{"compound": "Si2CN4", "space_group": "Aea2", "system": "Sn on C's site", "method": "DD-RSH-CAM", "remark": "this charge state isn't settled", "minimum Sn–N interatomic distance in charge state 0 [Å]": 1.83, "tin displacement from the lattice site in the 0 charge state [Å]": 0.45, "minimum Sn–N interatomic distance in charge state -1 [Å]": 1.91, "tin displacement from the lattice site in the -1 charge state [Å]": 0.81, "minimum Sn–N interatomic distance in charge state -2 [Å]": 1.96, "tin displacement from the lattice site in the -2 charge state [Å]": 1.42}